DFT results

Sr3Ga2O6 (R3) (carriers: electrons) was studied in HSE06, where its minimum eigenvalue of the electron effective mass tensor at the HSE06 level equals 0.41 m_0, its largest principal electron effective mass (HSE06) equals 0.42 m_0, its assured m*_DOS,e (HSE06) equals 0.41 m_0, its Nv*K* (electrons, HSE06) equals 1, its assured Fermi surface complexity factor for electrons from HSE06 equals 1 and its minimum vertical separation between the two lowest conduction bands near the CBM (HSE06) equals 1.89 eV.

Within HSE06, GaGeO3 (P21/c) (carriers: electrons) is found to have a minimum eigenvalue of the electron effective mass tensor at the HSE06 level of 1.33 m_0, a largest principal electron effective mass (HSE06) of 3.78 m_0, an assured m*_DOS,e (HSE06) of 2.60 m_0, a Nv*K* (electrons, HSE06) of 1.8, an assured Fermi surface complexity factor for electrons from HSE06 of 1.8 and a minimum vertical separation between the two lowest conduction bands near the CBM (HSE06) of 0.00 eV.